First-principles data

amorphous SiO2 with 4.1 OH per nm², BCl3 adsorbed, 1.45 nm² cell by r2SCAN+rVV10 (remark: one patch of a glass that a learned potential made; the slab has a lower form) -> change in the cell's dipole moment on adsorption (positive if its positive end points outward) -0.50 e Å, zero-point correction to the adsorption energy 0.00 eV, harmonic entropy of adsorption (250 °C, 1 bar) -176 J/(mol K)
amorphous Ta2O5 with 4.7 OH per nm², tricarbonyl(1,3-cyclohexadiene)ruthenium adsorbed, 1.27 nm² cell by r2SCAN+rVV10 (remark: one patch of a glass that a learned potential made; the slab has a lower form) -> change in the cell's dipole moment on adsorption (positive if its positive end points outward) -0.28 e Å, zero-point correction to the adsorption energy 0.03 eV, harmonic entropy of adsorption (250 °C, 1 bar) -198 J/(mol K)
amorphous Si3N4 surface with 4.3 NH2 nm⁻² and 4.3 NH nm⁻², HfCl4 adsorbed, in-plane cell area 1.16 nm² by r2SCAN+rVV10 (remark: one patch of a glass that a learned potential made; the slab has a lower form) -> change in the cell's dipole moment on adsorption (positive if its positive end points outward) -1.10 e Å, zero-point correction to the adsorption energy 0.05 eV, harmonic entropy of adsorption (250 °C, 1 bar) -188 J/(mol K)
clean (100) surface of TiN, p-toluidine adsorbed, in-plane cell area 1.16 nm² by r2SCAN+rVV10 -> change in the cell's dipole moment on adsorption (positive if its positive end points outward) 0.32 e Å, change in work function on adsorption -0.51 eV, zero-point correction to the adsorption energy 0.04 eV, harmonic entropy of adsorption (250 °C, 1 bar) -197 J/(mol K)